Simulation summary

Ga2TeS, sheet
functional: LDA
computed band gap: 0.96 eV

rhombohedral ordered Ge<sub>1.5</sub>Si<sub>1.5</sub>N<sub>4</sub> [R-3m, rhombohedral]
functional: HSE03
computed band gap: 2.65 eV

tungsten (W), (110)-cut slab, about 9 Å thick
functional: GGA-PBEsol
computed band gap: 0.00 eV

CrSi2-type tantalum digermanide
functional: rev-vdW-DF2
computed band gap: 0.00 eV
experimental value: band gap = 0 eV (C40, a metal, no gap)

Ga<sub>6</sub>Te<sub>3</sub>Se<sub>2</sub>S, two-dimensional crystal
functional: HSE06@PBE
computed band gap: 1.74 eV

orthorhombic intermetallic RhCo [Pmmn, orthorhombic]
functional: LDA
computed band gap: 0.00 eV

trigonal Ta<sub>2</sub>Nb<sub>2</sub>BC (10-10) [P-3m1, trigonal], 10.8 Å film
functional: LDA
computed band gap: 0.00 eV

Ga3AlP3Sb [Cm]
functional: GGA-PBE
computed band gap: 0.00 eV

PtPd3Si4 [Cmc21]
functional: GGA-PBEsol
computed band gap: 0.00 eV

cubic magnesium oxide (MgO) [Fm-3m, cubic], (001) surface plane, 10.4 Å film
functional: r²SCAN
computed band gap: 4.29 eV
experimental value: bulk MgO (Fm-3m): band gap = 7.8 eV (direct)

trigonal ordered Ge<sub>0.25</sub>Si<sub>0.75</sub> (11-20) [P3m1, trigonal], 5.8 Å film, hydrogen-capped
functional: PBE0@PBE
computed band gap: 3.53 eV

orthorhombic VCoSi (vanadium cobalt silicide) [Pnma, orthorhombic]
functional: LDA
computed band gap: 0.00 eV

gallium arsenide (GaAs), (10-10)-cut slab, about 10 Å thick, with Sb for the outermost As
functional: HSE06@PBE
computed band gap: 0.76 eV

hexagonal intermetallic MgYGa (10-10) [P-62m, hexagonal], 6.2 Å film
functional: r²SCAN
computed band gap: 0.00 eV

rutile GeO2 [P42/mnm], (001) surface, 7.3 Å film
functional: HSE06@PBE
computed band gap: 2.01 eV
experimental value: bulk GeO2 (rutile, P42/mnm): band gap = 4.68 eV

BiSbSeTe2 [R3m], sheet, 1 layer
functional: LDA
computed band gap: 0.66 eV

wurtzite AlN [P63mc], (11-20) surface, 7.8 Å film
functional: HSE
computed band gap: 3.89 eV
experimental value: bulk AlN (wurtzite, P63mc): band gap = 6.0 eV (300 K)

hexagonal gallium nitride (10-10), 5.6 Å film
functional: HSE06@PBE
computed band gap: 2.95 eV
experimental value: bulk GaN (hexagonal, P63mc): band gap = 3.45 eV

hexagonal ordered Hf<sub>0.5</sub>Zr<sub>0.5</sub> (11-20) [P-6m2, hexagonal], 6.3 Å film
functional: GGA-PBE
computed band gap: 0.00 eV

trigonal Pt<sub>2</sub>S<sub>2</sub>SeTe [P3m1, trigonal]
functional: PBE+D3(BJ)
computed band gap: 0.00 eV

monoclinic ordered CdS<sub>0.2</sub>Te<sub>0.8</sub> [Cm, monoclinic]
functional: HSE06@PBE
computed band gap: 0.95 eV

WVSeS3, sheet
functional: r²SCAN
computed band gap: 0.00 eV

Fe2PtPd [P4/mmm]
functional: GGA-PBE
computed band gap: 0.00 eV

monoclinic Bi<sub>3</sub>SbTe<sub>6</sub> [Cm, monoclinic]
functional: PBE0@PBE
computed band gap: 0.91 eV